DFT results

formula	space group	method	result
Ti4InC2As	P-6m2	DFT (r2SCAN)	mean Ti Bader volume 9.6 Å3; mean In Bader volume 26.4 Å3; mean C Bader volume 13.8 Å3; mean As Bader volume 20.9 Å3
Zr3TiN	C2/m	DFT (r2SCAN)	mean Zr Bader volume 21.2 Å3; mean Ti Bader volume 16.9 Å3; mean N Bader volume 11.8 Å3
SrNi2P	R-3m	DFT (r2SCAN)	mean Sr Bader volume 19.4 Å3; mean Ni Bader volume 15.0 Å3; mean P Bader volume 19.9 Å3
CoFeAlO4	P4_122	r²SCAN+U	mean Co Bader volume 11.0 Å3; mean Fe Bader volume 7.5 Å3; mean Al Bader volume 3.2 Å3; mean O Bader volume 12.3 Å3
AgHg2InSe4	I-42m	r²SCAN+rVV10	mean Ag Bader volume 23.9 Å3; mean Hg Bader volume 27.1 Å3; mean In Bader volume 21.5 Å3; mean Se Bader volume 31.7 Å3
Pd3Te2Se6	R-3	DFT (r2SCAN)	mean Pd Bader volume 17.5 Å3; mean Te Bader volume 25.9 Å3; mean Se Bader volume 25.6 Å3
Na3ReCl7	Cm	r²SCAN+rVV10	mean Na Bader volume 9.7 Å3; mean Re Bader volume 13.4 Å3; mean Cl Bader volume 32.8 Å3
Y4AlSi4	C2/m	DFT (r2SCAN)	mean Y Bader volume 16.5 Å3; mean Al Bader volume 16.5 Å3; mean Si Bader volume 26.6 Å3